{"formula": "Zr2Zn3", "sg": "Fdd2, orthorhombic", "case": "(100) slab, d_slab = 9.3 Å", "xc": "GGA-PBEsol", "density of states within about 0.2 eV of the Fermi level [states/eV per atom]": 1.245}
{"formula": "HfNbSn", "sg": "I4/mmm, tetragonal", "case": "(100) slab, d_slab = 4.0 Å", "xc": "rMS-RPBEl", "density of states within about 0.2 eV of the Fermi level [states/eV per atom]": 1.259}
{"formula": "silica (SiO2)", "sg": "P6_322, hexagonal", "case": "Fe_Si, 1-in-12 replacement", "xc": "GGA-PBEsol", "substitution energy [eV]": 6.89}
{"formula": "SrMoO4", "sg": "P21/c", "case": "V substituting for Mo, 1 in 4", "xc": "r2SCAN+rVV10", "net spin moment of the cell [μB]": 1, "largest spin moment on one atom [μB]": 0.649}